Calculated properties

With PET-OMat-S (machine-learned potential), we obtain for Re3Ir (Pm-3m) ((001) biaxial strain, ε = +2%) an energy difference ΔE with respect to the unstrained lattice of 16.86 meV per atom and a mean biaxial stress (tension positive) of 9.127 GPa.
Calculations on Mo2VReTe8 (Imm2) (ε_biax = +2% in the (010) plane, all other strains zero) with rev-vdW-DF2 yield an energy difference ΔE with respect to the unstrained lattice of 9.169 meV per atom and a mean biaxial stress (tension positive) of 2.847 GPa.
With rVV10, we obtain for C5H4N2Se2 (P21/m) (ε_biax = +2% in the (010) plane, all other strains zero) an energy difference ΔE with respect to the unstrained lattice of 1.724 meV per atom and a mean biaxial stress (tension positive) of 1.080 GPa.
Calculations on L12 TiPd3 ((111) biaxial strain, ε = -1.2%) with HSE06 yield an energy difference ΔE with respect to the unstrained lattice of 5.448 meV per atom and a mean biaxial stress (tension positive) of -5.061 GPa.
With PBEsol, we obtain for Ni3Si4 (C2/m) ((010) biaxial strain, ε = +2.4%) an energy difference ΔE with respect to the unstrained lattice of 11.83 meV per atom and a mean biaxial stress (tension positive) of 5.918 GPa.
Calculations on sigma-Ta2Al (P42/mnm) (+3.6% biaxial strain in the (110) plane) with PET-OMAD-S (machine-learned potential) yield an energy difference ΔE with respect to the unstrained lattice of 40.41 meV per atom and a mean biaxial stress (tension positive) of 10.14 GPa.
With MACE-MPA-0 (machine-learned potential), we obtain for Co2PdSi2 (P4/mbm) (-2.4% biaxial strain in the (100) plane) an energy difference ΔE with respect to the unstrained lattice of 12.11 meV per atom and a mean biaxial stress (tension positive) of -7.234 GPa.
With SevenNet-l3i5 (machine-learned potential), we obtain for Zr2Mo2CN3 (Imm2) (uniaxially strained by +0.5% along [010]) an energy difference ΔE with respect to the unstrained lattice of 0.315 meV per atom and an applied uniaxial stress (σ > 0 for tension) of 1.673 GPa.
With optPBE-vdW, we obtain for SrCu2Se4 (I41/a) ((001) biaxial strain, ε = +2.4%) an energy difference ΔE with respect to the unstrained lattice of 3.895 meV per atom and a mean biaxial stress (tension positive) of 0.844 GPa.
Calculations on Si3C4 (C2/m) (+3% shear deformation between [100] and [010]) with Tersoff (force field) yield an energy difference ΔE with respect to the unstrained lattice of 11.75 meV per atom and a tangential stress of 12.94 GPa.
With CHGNet 0.3.0 (machine-learned potential), we obtain for Sc2C (discandium carbide) (P-3m1) ((0001) biaxial strain, ε = -1.5%) an energy difference ΔE with respect to the unstrained lattice of 4.031 meV per atom and a mean biaxial stress (tension positive) of -2.381 GPa.
Calculations on NiCu6 (C2/m) (uniaxially strained by +1.5% along [010]) with SevenNet-l3i5 (machine-learned potential) yield an energy difference ΔE with respect to the unstrained lattice of 0.892 meV per atom and an applied uniaxial stress (σ > 0 for tension) of 1.594 GPa.